Calculated properties

## Sr<sub>3</sub>Ca<sub>2</sub>Bi<sub>2</sub>O<sub>2</sub> (P-4m2)
mBEEF results
remark: doubtful: the cell and its end members may not have kept one structure
mixing enthalpy with respect to P4/mmm Sr<sub>5</sub>Bi<sub>2</sub>O<sub>2</sub> and P4/mmm Ca<sub>5</sub>Bi<sub>2</sub>O<sub>2</sub>: 29.18 meV atom⁻¹